DFT results

We ran r2SCAN+rVV10 on r2SCAN geometries on cleavage along a (100) plane doped with Ca at Mo sites in molybdenum (Mo) in Im3̄m (2.52 Ca per nm² or 1 per 4 primitive cells of the plane, neutral cell, cut between atomic planes 1.58 Å apart) (remark: not checked against measurements; r2SCAN probably overstates the clean faces' magnetism) and found that its ideal work of separation to form two relaxed surfaces is 5.59 J m-2.

When brittle cleavage parallel to the (101) crystallographic plane of zirconium trialuminide (ZrAl₃) in I4/mmm (D023 structure, cut between atomic planes 0.49 Å apart, with Al outermost on both sides) is calculated with RPBE on rescaled r2SCAN geometries (remark: not checked against measurements), the relaxed W_sep (1×1 cell, total for the two surfaces) is 3.18 J m-2, the rigid decohesion energy (sum over both surfaces, no relaxation) is 3.38 J m-2 and the ideal cleavage strength (rigid separation, estimated at the opening where the r2SCAN stress peaks) is 21.7 GPa.